compound  case  theory  remark  mean bond length of Ti [Å]  effective coordination number of Ti  mean bond length of Zn [Å]  effective coordination number of Zn  mean bond length of W [Å]  effective coordination number of W
Zn/W co-substituted anatase TiO₂ with 1 Zn and 1 W on the Ti sublattice per 8 f.u.  lowest arrangement found, stress-free, space group P-42m  r2SCAN+rVV10  not checked against measurements  1.945  5.9  2.048  5.9  1.906  5.8